First-principles data

r2SCAN+rVV10 predicts that NbIr3(111) on top of trigonal silica(10-10) has an interfacial dipole of 0.42 eV.
r2SCAN+rVV10 predicts that Pnnm RuAs2(101) on Imma Zn2SnO4(001) [spinel (100)] has an interfacial dipole of 1.04 eV.
r2SCAN+rVV10 predicts that a GeBi2Te4/In2Se3-tet van der Waals heterostructure has an interfacial dipole of 0.006 eV.
r2SCAN+rVV10 predicts that Ru7B3(10-10) on top of silica(100) (I-42d) has an interfacial dipole of -0.73 eV.
r2SCAN+rVV10 gives niobium arsenide (001) on top of Si2CN4(100) an interfacial dipole of -0.48 eV.
r2SCAN+rVV10 gives scandium disilicate (010) on top of Sb2TeSe2(0001) an interfacial dipole of 0.13 eV.
r2SCAN+rVV10 predicts that tantalum arsenide (001) on top of tin dioxide (100) has an interfacial dipole of -1.67 eV.
r2SCAN+rVV10 predicts that iridium oxide (110) on top of silica(001) (P4_12_12) has an interfacial dipole of -0.47 eV.
r2SCAN+rVV10 predicts that NdPt2(111) on top of lanthanum oxysulfide (0001) has an interfacial dipole of 1.70 eV.
r2SCAN+rVV10 predicts that P4mm PbTiO3(210) on I-43m Li3NbO4(100) has an interfacial dipole of 0.49 eV.
r2SCAN+rVV10 predicts that tantalum arsenide (001) on top of arsenic pentoxide (100) has an interfacial dipole of -0.98 eV.
r2SCAN+rVV10 gives Ni3Sn4(100) on top of distrontium germanide (001) an interfacial dipole of 2.00 eV.